Computed values

crystal & system & theory & remark & ¹⁷O quadrupole coupling C_Q (eQV_zz/h) [MHz] & asymmetry η_Q of the quadrupole coupling tensor \\
\hline
low-density amorphous InGaZnO₄ (5.53 g/cm³) & O atom (bonded to 1 In, 1 Ga and 1 Zn; 2.75 Å from the defect) at an O vacancy holding two H (charge 0; as two H on metals; the missing O was bonded to 1 Ga and 2 Zn; nearest metals Zn at 1.7 Å, Ga at 2.2 Å, Zn at 2.6 Å, Zn at 3.3 Å and Ga at 3.7 Å) & r2SCAN meta-GGA & such values missed their lab check; a learned potential made the glass; includes a lasting rearrangement of the glass & 4.07 & 0.32 \\